{"formula": "NH4Ti(C2O4)2·2H2O", "sg": "P6422, No. 181", "xc": "r²SCAN+U+rVV10", "shear modulus G [GPa]": 12.8, "Young's modulus [GPa]": 35.3, "Poisson ratio": 0.38, "density [g/cc]": 1.86, "bulk modulus (K) [GPa]": 48.4, "universal anisotropy index A^U": 0.29}
{"formula": "Al5Ba5Sb", "sg": "P-6m2, No. 187", "xc": "r2SCAN", "EFG tensor eigenvalue V_zz for Sb [×10²¹ V/m²]": -1.47, "Sb-site field-gradient asymmetry parameter": 0.00, "magnitude of the Sb quadrupole coupling constant [MHz]": 19.2, "highest Sb NQR frequency [MHz]": 5.77}
{"formula": "Li6O5AsBr", "sg": "F-43m, No. 216", "xc": "r2SCAN", "average electron effective mass [mₑ]": 0.55}
{"formula": "UHgCa2S6", "sg": "R3, No. 146", "xc": "r²SCAN+rVV10", "theoretical minimum direct band gap with spin-orbit coupling [eV]": 1.09}
{"formula": "CdBaTl2F6", "sg": "P21/c, No. 14", "xc": "r2SCAN", "E_above_hull [meV per atom]": 67, "cohesive energy (E_coh) [eV atom⁻¹]": 3.95, "density [g/cc]": 6.49, "ΔH_f (incl. SOC) [eV atom⁻¹]": -2.656}
{"formula": "Pt2La2O7", "sg": "Fd-3m, No. 227", "xc": "r²SCAN shifted to the HSE06 gap + spin-orbit coupling", "direct optical absorption coefficient α at λ = 589 nm [per μm]": 0.00, "ideal solar conversion efficiency of a 0.5 micron thick PV cell without phonon-assisted absorption [%]": 4.4}
{"formula": "RuRh3Ba8O16", "sg": "I4/mmm, No. 139", "xc": "r2SCAN", "volume [A^3/atom]": 15}
{"formula": "TiGdNaO4", "sg": "P4/nmm, No. 129", "xc": "r2SCAN", "average electron effective mass [mₑ]": 0.92}
{"formula": "NiAgTe4", "sg": "P2/m, No. 10", "xc": "r²SCAN+rVV10", "real relative permittivity (n² − k²) at 633 nm": -17, "ε″(633 nm)": 20}
{"formula": "Sn2Ga", "sg": "C2/m, No. 12", "xc": "r2SCAN", "minimum Ga–Sn interatomic distance [angstrom]": 2.93}
{"formula": "Ni6TaTi", "sg": "P-6m2, No. 187", "xc": "r2SCAN", "interband ε_2 averaged over 800–2500 nm": 31}
{"formula": "Mn3Hf3Ge2Si", "sg": "P-62m, No. 189", "xc": "r2SCAN", "Hf-site μ_spin magnitude (incl. SOC) [μB]": 0.27, "Mn-site μ_spin magnitude (incl. SOC) [μB]": 3.19, "net spin moment with SOC [μB per formula unit]": 8.14}